Calculated properties

crystal; space group; system; method; result
Al2AuZr6; P-62m; face: (0 0 1); r2SCAN+rVV10, with faces that a learned potential relaxed and DFT didn't; formation energy of a 5 nm particle, from slabs that a learned potential relaxed and DFT didn't -0.067 eV per atom
Hg2Zr6C5; R-3m; -; r2SCAN; calculated band gap 0.00 eV